Simulation summary

Br1 Cl1 Gd1 [P$\bar{3}$m1]
functional: r2SCAN+rVV10
net magnetic moment μ: 2.67 μ_B/atom

Mn7 O8 [C2/m]
functional: r2SCAN+U
remark: the magnetic order is undecided
net magnetic moment μ: 0.39 μ_B/atom

Li2Ba2BeSi5O14 [Cc]
functional: DFT-r2SCAN
net magnetic moment μ: 0.00 μ_B/atom

Se1 Ta1 Te1 [P6$_3$mc]
functional: optB86b-vdW
formation energy per atom: -0.56 eV atom⁻¹